{"formula": "Sc4Au5In", "sg": "P4/mmm", "xc": "r2SCAN", "density of states at the Fermi level [per eV per atom]": 0.54}
{"formula": "tetragonal Y2Cu7Al intermetallic", "sg": "P-4m2, #115", "xc": "r2SCAN", "density of states at the Fermi level [per eV per atom]": 0.50}
{"formula": "monoclinic Mn2Pd8Sn intermetallic", "sg": "C2/m, #12", "xc": "r2SCAN", "density of states at the Fermi level [per eV per atom]": 0.34}
{"formula": "Ti2Mn4Ge3C3", "sg": "C2/c", "xc": "r2SCAN", "density of states at the Fermi level [per eV per atom]": 0.28}
{"formula": "Co2Al3", "sg": "I4/mmm", "xc": "r2SCAN", "density of states at the Fermi level [per eV per atom]": 0.24}
{"formula": "trigonal Mg3RuZn8 intermetallic", "sg": "P3m1, #156", "xc": "r2SCAN", "density of states at the Fermi level [per eV per atom]": 0.18}
{"formula": "orthorhombic Sc6Pd5Ge (scandium palladium germanide)", "sg": "Immm, #71", "xc": "r2SCAN", "density of states at the Fermi level [per eV per atom]": 0.60}
{"formula": "monoclinic Hf2CuGa2 intermetallic", "sg": "C2/m, #12", "xc": "r2SCAN", "density of states at the Fermi level [per eV per atom]": 0.34}